Crystal; Symmetry; Method; Unscreened plasma energy of free electrons [eV]; Least unscreened plasma energy over polarisations [eV]; Lowest plasmon [eV]; Plasmonic quality −ε1/ε2 at 633 nm; Sunlight absorbed by an opaque piece [%]; Daylight through a 10 nm film [%]
GaIn2Pd4Sr; R-3m; DFT (r2SCAN); 5.80; 4.17; 10.84; 0.71; 32; 44